Compound, Space group, System, Functional, Remark, Result
GaB2N2P, I-4m2, -1.5% isotropic strain within the (110) plane, DFT-HSE06, -, theoretical band gap 1.77 eV
Mg2BeHgZn2S6, C2, -, DFT-r2SCAN, -, static dielectric constant 8.9
TaRh2Cu, Fm-3m, -, DFT (LDA), -, volume 13.7 Å³/atom
Zr2AuGa, Pmmm, -, DFT-r2SCAN, -, formation energy -0.56 eV/atom
GeTe2 (germanium ditelluride), P2_1/c, under 6 GPa, r2SCAN+D3(BJ), -, lowest optical phonon at the zone centre (negative if imaginary) 31.66 cm⁻¹
Y3RuNi2, P4/mmm, -, DFT-r2SCAN, -, density 6.966 g/cm³; mean distance to the nearest neighbour 2.914 Å; lattice constant a 3.378 Å; lattice constant c 10.14 Å; mean distance from the Ni site to its 14 nearest neighbours 3.119 Å
Ta8SiC3, P-3m1, -, DFT-HSE06, -, theoretical band gap 0.00 eV
ordered Hf0.25Zr0.75O2, I-42m, -, DFT (LDA), doubtful: it includes the strain energy of another functional's geometry, energy of mixing from HfO2 and ZrO2 in the P42/nmc structure 0.275 meV/atom